DFT results

## intermetallic Sc₁₂Co₆Ag in No. 204
r2SCAN results
avg. Bader charge (Co): -1.88 e
avg. Bader charge (Ag): -2.33 e

## KMo6S8 in R-3
r2SCAN results
unsigned quadrupole coupling constant (QCC) of Mo: 1.17 MHz
highest nuclear quadrupole resonance frequency of molybdenum: 0.335 MHz

## C15H17CuN5O in P21
r2SCAN+rVV10 results
mh* (∥ b): 26 mₑ

## intermetallic CrCoNi₁₄ in No. 38
r2SCAN results
net magnetization: 0.89 μ_B/atom

## PbPa2NpO8 in I-4m2
r2SCAN results
mh (∥ ab): 0.99 mₑ

## La(H₂PO₂)₃·H₂O in No. 2
r2SCAN+rVV10 results
minimum H–O interatomic distance: 0.98 Å
minimum H–P interatomic distance: 1.41 Å
minimum P–O interatomic distance: 1.51 Å
minimum La–O interatomic distance: 2.45 Å

## calcium iridium fluoride CaIrF₆ in No. 148
r2SCAN results
single-crystal elastic constant C11: 25.2 GPa
single-crystal elastic constant C12: -0.7 GPa
single-crystal elastic constant C13: 15.7 GPa
single-crystal elastic constant C33: 46.2 GPa
single-crystal elastic constant C44: 26.3 GPa
single-crystal elastic constant C14: -12.8 GPa

## intermetallic Ti₃Ga₂Al in No. 65
r2SCAN results
ε′(633 nm): 2.1
ε2 at 633 nm: 17

## ScNiAs2 in P4/nmm
r2SCAN results
single-crystal elastic constant C11: 174 GPa
single-crystal elastic constant C12: 65.3 GPa
single-crystal elastic constant C13: 78.8 GPa
single-crystal elastic constant C33: 153 GPa
single-crystal elastic constant C44: 55.3 GPa
single-crystal elastic constant C66: 49.7 GPa

## strontium zinc platinum oxide Sr₂ZnPtO₆ in No. 148
r2SCAN results
DOS at the Fermi level (SOC included): 0.34 per eV per atom

## Ga₂YBO₆ in No. 15
r2SCAN results
first-order pressure coefficient of the electronic gap: 28.4 meV/GPa
theoretical band gap volume deformation potential: -3.68 eV
theoretical direct-gap volume deformation potential aV: -3.53 eV
B: 130 GPa

## titanium gallium silicide Ti₅Ga₂Si₂ in No. 64
r2SCAN results
volume per atom: 15.9 Å^3/atom

## intermetallic V₃WFe₂ in No. 65
r2SCAN results
remark: metallic, and in good metals electrons carry most of the heat
Pugh's ratio B/G: 1.69
longitudinal speed of sound: 5.54 km s⁻¹
shear wave velocity: 3.18 km s⁻¹
Debye-averaged speed of sound: 3.54 km s⁻¹
ΘD: 445 K
minimum lattice contribution to the thermal conductivity: 1.2 W m⁻¹ K⁻¹

## MnNi2Pd in P4/mmm
r2SCAN results
net magnetization: 1.37 μ_B/atom

## Ca3Au2In3 in P-62m
r2SCAN results
shear modulus of elasticity: 22.5 GPa
Young's modulus: 58.8 GPa
Poisson ratio (ν): 0.30
mass per unit volume: 7.03 g/cm^3
B: 48.6 GPa
Ranganathan–Ostoja-Starzewski anisotropy index: 0.68

## intermetallic MgMnPd₆ in No. 123
r2SCAN results
volume per atom: 15.0 Å^3/atom

## Ru₂Ba₂Ge₂N in No. 12
r2SCAN results
avg. Bader charge (Ba): 1.27 e
avg. Bader charge (Ru): -0.18 e
avg. Bader charge (Ge): -0.50 e
avg. Bader charge (N): -1.17 e

## C12H20N2O2S in P21
r2SCAN+rVV10 results
EFG Vzz (S): 18.7 ×10²¹ V/m²
ηQ(S): 0.13
unsigned quadrupole coupling constant (QCC) of S: 31.4 MHz
highest nuclear quadrupole resonance frequency of sulfur: 15.7 MHz

## niobium iron germanide NbFeGe in No. 129
r2SCAN results
interband contribution to ε2 at 3 eV: 16
interband contribution to ε2 at 5 eV: 8.5

## Pd6AuBi3 in C2/m
r2SCAN results
lightness (L*): 80
color coordinate a*: 1
CIE b*: 1
C*ab: 2

## beta-Mn2V2O7 in C2/m
r2SCAN+U results
K0: 100 GPa

## intermetallic Ca₂Pt₃GaAl₄ in No. 115
r2SCAN results
ε′(633 nm): -13
ε2 at 633 nm: 18

## Zr2Rh12P7 in P-3
r2SCAN results
occupation n_4d per Zr atom: 2.9
band center ε_4d − EF of occupied Zr states: -3.10 eV
occupation n_4d per Rh atom: 8.2
band center ε_4d − EF of occupied Rh states: -3.39 eV
occupation n_3p per P atom: 3.4
band center ε_3p − EF of occupied P states: -5.68 eV

## TiNbP₃O₁₂ in No. 161
r2SCAN results
volume per atom: 13.9 Å^3/atom